nitrogen vacancy located in the (10-10) 180° domain wall of wurtzite-structure GaN, zigzag-type IDB*, defect charge state +3, defect coverage of one per 99 Å² of wall, planar wall displacement by PBEsol on r2SCAN+rVV10 geometries (remark: not checked against measurements; one structure has almost no gap; uncorrected for its images' field, which can attract the wall) => ΔE‡ of the domain-wall step through the defect, easier direction 2.195 eV, activation energy for the domain wall to step through the defect (harder direction) 2.897 eV, overall DW propagation barrier across the defect site (easier direction) 3.761 eV, largest overall uphill energy for the domain wall to get past the defect, harder of the two directions 3.762 eV
Mg_Ti at the 180° domain wall parallel to (100) in the tetragonal phase of PbTiO$_{3}$, pseudomorphic to SrTiO$_{3}$, q = -2, defect coordinates (0.5, 0.5, 0.5) referred to the non-polar parent structure, defect coverage of one per 65 Å² of wall, planar wall displacement by r2SCAN on r2SCAN+rVV10 geometries (remark: not checked against measurements; uncorrected for its images' field, which can attract the wall) => ΔE‡ of the domain-wall step through the defect, easier direction 0.182 eV, activation energy for the domain wall to step through the defect (harder direction) 0.182 eV, overall DW propagation barrier across the defect site (easier direction) 0.522 eV, largest overall uphill energy for the domain wall to get past the defect, harder of the two directions 0.522 eV
tetragonal Mg-doped BaTiO$_{3}$ with the Mg_Ti–V_O pair sitting at its 180° (100) domain wall, coherently strained to SrTiO$_{3}$ in the ab plane, complex in the 0 charge state occupying (0.5, 0.5, 0.5) and (0.5, 0.5, 0) of the nonpolar parent structure, one every 65 Å² of wall, wall moves with no bowing or kinks allowed by HSE06 on r2SCAN+rVV10 geometries (remark: not checked against measurements; the defect partly reverses its neighbours; may not be converged with the cell's length) => ΔE‡ of the domain-wall step through the defect, easier direction 0.168 eV, activation energy for the domain wall to step through the defect (harder direction) 0.174 eV, overall DW propagation barrier across the defect site (easier direction) 0.440 eV, largest overall uphill energy for the domain wall to get past the defect, harder of the two directions 0.479 eV
nitrogen vacancy located in the (10-10) 180° domain wall of wurtzite-structure AlN, zigzag-type IDB*, defect charge state +3, defect coverage of one per 185 Å² of wall, planar wall displacement by r2SCAN+rVV10 (remark: not checked against measurements; the path didn't fully converge; uncorrected for its images' field, which can attract the wall) => ΔE‡ of the domain-wall step through the defect, easier direction 4.197 eV, activation energy for the domain wall to step through the defect (harder direction) 5.218 eV, overall DW propagation barrier across the defect site (easier direction) 6.562 eV, largest overall uphill energy for the domain wall to get past the defect, harder of the two directions 6.565 eV
Si in place of Al at the 180° domain wall on (10-10) in wurtzite AlN, the zigzag inversion boundary IDB*, charge +1, one defect per 93 Å² of wall, wall moving held flat by PBEsol on r2SCAN+rVV10 geometries (remark: not checked against measurements; uncorrected for its images' field, which can attract the wall) => ΔE‡ of the domain-wall step through the defect, easier direction 3.313 eV, activation energy for the domain wall to step through the defect (harder direction) 3.445 eV, overall DW propagation barrier across the defect site (easier direction) 3.354 eV, largest overall uphill energy for the domain wall to get past the defect, harder of the two directions 3.445 eV
Y in place of Hf paired with a vacancy of O at the 180° domain wall on (010) in polar orthorhombic (Pca21) Hf0.5Zr0.5O2, with the tetragonal pattern reversed and the polar layers in register, which is locally Pbca, cations ordered in planes that alternate along c, charge +1, defect at (0, 0, 0) and (0.25, -0.25, 0.25) of the non-polar parent's cell, 3-fold O site, one defect per 53 Å² of wall, wall moving with oxygen crossing the cation plane by LDA on r2SCAN+rVV10 geometries (remark: not checked against measurements; uncorrected for its images' field, which can attract the wall) => ΔE‡ of the domain-wall step through the defect, easier direction 0.925 eV, activation energy for the domain wall to step through the defect (harder direction) 1.040 eV, overall DW propagation barrier across the defect site (easier direction) 1.009 eV, largest overall uphill energy for the domain wall to get past the defect, harder of the two directions 1.040 eV
substitutional Li on the Zn site at the 180° domain wall lying in the (11-20) plane of wurtzite ZnO, armchair inversion domain wall, charge state q = -1, areal defect density 1/(116 Å²), flat-wall motion by LDA on r2SCAN+rVV10 geometries (remark: not checked against measurements; uncorrected for its images' field, which can attract the wall) => ΔE‡ of the domain-wall step through the defect, easier direction 1.004 eV, activation energy for the domain wall to step through the defect (harder direction) 1.004 eV, overall DW propagation barrier across the defect site (easier direction) 1.062 eV, largest overall uphill energy for the domain wall to get past the defect, harder of the two directions 1.062 eV
V_O at the 180° (010) domain wall in orthorhombic Pca2_1 HfO$_{2}$, opposite tetragonal-mode signs in the two domains, no polar-layer offset (locally Pbca), q = +2, defect at nonpolar parent coordinates (0.25, 0.75, 0.25), 3-coordinate O site, 53 Å² of DW per defect, DW motion with O crossing the cation plane by LDA on r2SCAN+rVV10 geometries (remark: not checked against measurements; uncorrected for its images' field, which can attract the wall) => ΔE‡ of the domain-wall step through the defect, easier direction 0.972 eV, activation energy for the domain wall to step through the defect (harder direction) 1.070 eV, overall DW propagation barrier across the defect site (easier direction) 1.107 eV, largest overall uphill energy for the domain wall to get past the defect, harder of the two directions 1.109 eV